## monoclinic Co$_8$FIO$_{31}$S$_7$ [Cm]
r2SCAN+U results
energy of formation: -1.45 eV/atom

## rhombohedral Sb$_4$Se$_3$ [R-3m]
r2SCAN+D4 results
shear modulus: 19 GPa
Young's modulus: 48 GPa

## Pb2TeO6 [P312]
DFT (r2SCAN) results
density: 7.66 g/cm³
energy above competing phases: -7 meV/atom
cohesive energy: 3.90 eV/atom

## orthorhombic AlN$_2$Y [Pnma]
hybrid DFT (HSE06) results
calculated least direct gap: 1.94 eV
calculated band gap with spin-orbit coupling: 1.94 eV

## B33 NiTi
DFT (r2SCAN) results
mean energy of a set of vacancies: 2.08 eV

## γ-CMo [P-6m2], (21-30) surface
DFT (LDA) results
surface energy: 4.00 J/m2

## Y4Hg3F18 [I-43m]
DFT (r2SCAN) results
shear modulus: 25 GPa
Young's modulus: 68 GPa

## triclinic Ca$_2$MoO$_6$Sr [P-1]
DFT (r2SCAN) results
volume: 14.5 Å³/atom

## tetragonal Cu$_2$GeRhSe$_4$ [I-42m]
hybrid DFT (HSE06) results
energy of formation: -0.28 eV/atom

## Ca8Ga12O25(O2) [R3m], (10-14) surface
DFT (r2SCAN) results
surface energy: 1.19 J/m2

## ThNH [Pnma]
DFT (r2SCAN) results
volume: 14.4 Å³/atom

## orthorhombic AgCu$_2$S$_2$TaTe$_2$ [Cmm2], interstitial hydrogen atom ($\mathrm{H_{i}}$)
r2SCAN, against HSE06's band edges results
defect's donor level, below the conduction-band bottom: 1.20 eV
defect's acceptor level, above the valence-band top: 0.97 eV
defect's deepest level, from the nearer band edge: 0.90 eV
formation energy of interstitial H⁺ at the valence-band top: 1.32 eV

## trigonal CoNi$_3$Pt$_8$ [P-3m1]
DFT (r2SCAN) results
shear modulus: 90 GPa
Young's modulus: 239 GPa

## monoclinic HfSe$_3$ [P2$_1$/m], (001) surface
r2SCAN+rVV10 results
ionization energy: 5.58 eV

## CsGa3Te4 [Pbam]
r2SCAN+rVV10 results
volume: 34.5 Å³/atom

## tetragonal MnO$_6$TeZn [P4$_2$nm]
r2SCAN+U results
largest atomic moment: 2.68 μB
magnetisation: 0.37 T
lead of parallel spins over the best other order: 8 meV per magnetic atom

## monoclinic O$_8$Sn$_3$Zr [P2/m], (20-1) surface
DFT (r2SCAN) results
surface energy: 1.21 J/m2

## tetragonal La$_2$Se$_3$ [I-42d]
r2SCAN+rVV10 results
volume: 27.8 Å³/atom

## SeS [P3221]
DFT (r2SCAN) results
energy of formation: 0.05 eV/atom

## orthorhombic Cd$_3$InLiMgO$_6$ [Fdd2], vacancy on the oxygen sublattice ($\mathrm{V_{O}}$)
the study of a defect in HSE06 (with r2SCAN's lattice and size correction) results
distance of the anion vacancy's deepest level from a band edge, by HSE06: 0.31 eV
defect's donor level by HSE06, below the conduction-band bottom: 0.20 eV

## orthorhombic Co$_5$Ga$_3$ [Cmmm]
DFT (r2SCAN) results
energy of formation: -0.14 eV/atom

## monoclinic DyNaO$_2$ [C2/c]
r2SCAN+rVV10 results
energy of formation: -3.13 eV/atom

## Si7C3O2N4 [Cmc21]
hybrid DFT (HSE06) results
calculated band gap: 5.17 eV

## tetragonal Ba$_2$FFe$_2$LaO$_6$ [P4/nmm]
r2SCAN+U results
net moment: 0.00 μB/atom